Computed values

crystal; symmetry; system; functional; result
CuAu2NbTe4; P-42m; temperature: 600, bands: hse06, carriers: electrons, doping: 19; strained cells' stresses (r²SCAN); longitudinal modulus used as AMSET input 58 GPa
rocksalt LiF; -; -; DD-r²SCANH; minimum direct energy gap less the fundamental gap with the dielectric-dependent hybrid DD-r²SCANH 0.00 eV